Calculated properties

polar Pca2₁ phase of HfO2 with 6.25 cat.% Ti, stress-free, one quasi-random Hf30Ti2O64 cell, uniform polarization reversal through the tetragonal structure
functional: HSE06 on r2SCAN+rVV10 geometries
theoretical bandgap (at the transition state): 4.92 eV

polar Pca2₁ phase of ZrO2 with 25 cat.% Ti, stress-free, one quasi-random Zr24Ti8O64 cell, uniform polarization reversal with oxygen crossing the cation planes, through Pbcm
functional: HSE06 on r2SCAN+rVV10 geometries
theoretical bandgap (at the transition state): 4.35 eV